First-principles data

KSc₂AgSe₄ [P2/m, No. 10] was studied in PET-MAD-S 1.6 (machine-learned potential), where its ΔH_f equals -1.5 eV/atom.
A free-standing 2D crystal of BiTeI was studied in PBE+rVV10L (remark: without LO-TO splitting), where its top zone-centre optical mode equals 151 cm-1.
ilmenite-type MgSnO₃ [R-3, No. 148] (-1% (0001) biaxial strain) was studied in PBEsol, where its strain along the (0001) plane normal equals 0.740 %.
A free-standing 2D crystal of MoSeTe (isotropic in-plane strain of +1.5%) was studied in AM05 (remark: doubtful: the gap is so narrow that the bands may be crossed or inverted), where its calculated bandgap equals 0.1 eV.
Within rSCAN, 1T-PtSe₂ is found to have a DOS within ~0.2 eV of E_F of 0.205 states/eV per atom.
RuB₄ [Pnnm, No. 58] (+2.4% [100] uniaxial strain) was studied in PBE, where its calculated bandgap equals 0.0 eV.
Within MACE-MPA-0 (machine-learned potential), Ba₂TiSnO₆ [P4/mmm, No. 123] ((001) biaxial strain, ε_∥ = +2%, ε_⊥ = 0) is found to have a strain energy of 10.90 meV per atom and a ⟨σ_∥⟩ (tension positive) of 5.955 GPa.
TaW₂SnSe₃S₅ [P3m1, No. 156] (+2.4% (0001) biaxial strain) was studied in PBE+D3(BJ) (remark: doubtful: the k-mesh, or the interpolation on it, may be too coarse), where its lattice constant c equals 24.55 Å, its mass per unit volume equals 7.216 g/cc, its mean nearest-neighbour (NN) spacing equals 2.518 Å and its strain along the (0001) plane normal equals -1.597 %.
Within PET-MAD-S 1.6 (machine-learned potential), Mg₅ZnO₆ [C2/m, No. 12] ((001) biaxial strain, ε_∥ = +2%, ε_⊥ = 0) is found to have a strain energy of 8.893 meV per atom and a ⟨σ_∥⟩ (tension positive) of 7.269 GPa.
Within PBE+U, CdCo₃O₄ [R-3c, No. 167] is found to have a V/N of 12 Å³ per atom.
PdS2 [Pbca] (-1% biaxial strain in the (001) plane) was studied in PBE+D3(BJ), where its distance from Pd to its farthest first-shell neighbor equals 2.333 Å and its strain along the (001) plane normal equals 1.994 %.
In₄O₄TeSe [Cmmm, No. 65] was studied in r²SCAN, where its mass per unit volume equals 7.120 g/cc, its mean nearest-neighbour (NN) spacing equals 2.398 Å, its unit cell dimension a equals 5.414 Å, its lattice constant b equals 11.61 Å, its lattice constant c equals 5.414 Å and its average distance from the In site to its 4 nearest neighbors equals 2.177 Å.
CsPbBr3 [I4/mcm] was studied in LDA (remark: doubtful: it includes the strain energy of another functional's geometry), where its ΔH_f equals -1.5 eV/atom.
Sn2Ge3 [Cm] was studied in GFN1-xTB (tight binding), where its Debye temperature derived from elastic moduli equals 239.9 K.
Within PBE, Ta2NbRu3 [P4/mmm] (-2% biaxial strain in the (001) plane) is found to have a strain along the (001) plane normal of 2.206 %.
W₇Co₆B₈ [P6/m, No. 175] was studied in PBE, where its magnetic moment per atom equals 0.0 μB/atom.
Within SCAN, SrMg₂P₂ [P-3m1, No. 164] (same cell size and shape as SrMg₂As₂) is found to have a hole conductivity effective mass (directional harmonic mean) of 0.377 mₑ.
Ta2TiMoS8 [Pmm2] (+1% biaxial strain in the (010) plane, other dimensions held) was studied in optB88-vdW, where its DOS within ~0.4 eV of E_F equals 0.638 states/eV per atom, its strain energy equals 3.106 meV per atom and its ⟨σ_∥⟩ (tension positive) equals 2.386 GPa.
TaCd₃ [Pm-3m, No. 221] was studied in PBE, where its V/N equals 20 Å³ per atom.
HfTaSi₄ [P2/c, No. 13] was studied in PBEsol, where its average distance from the Ta site to its 10 nearest neighbors equals 2.733 Å.
In₂Al₅N₇ [I-4m2, No. 119] was studied in PBEsol, where its mass per unit volume equals 4.668 g/cc, its mean nearest-neighbour (NN) spacing equals 1.940 Å, its unit cell dimension a equals 3.213 Å, its lattice constant c equals 31.87 Å and its average distance from the Al site to its 4 nearest neighbors equals 1.911 Å.
Within HSE06+D3(BJ), LiBiCl6 [R-3] (+1% uniaxial strain along [0001]) is found to have a calculated bandgap of 1.8 eV.
Within PBEsol, Cd₂MgZnSe₄ [P222₁, No. 17] is found to have a mass per unit volume of 5.010 g/cc, a mean nearest-neighbour (NN) spacing of 2.526 Å, a unit cell dimension a of 5.949 Å, a lattice constant b of 11.86 Å, a lattice constant c of 5.923 Å and an average distance from the Se site to its 4 nearest neighbors of 2.572 Å.
Si₂CO₆ [C2, No. 5] (under uniaxial strain of +2.4% in the [010] direction, other dimensions fixed) was studied in HSE06@PBE, where its calculated bandgap equals 8.3 eV.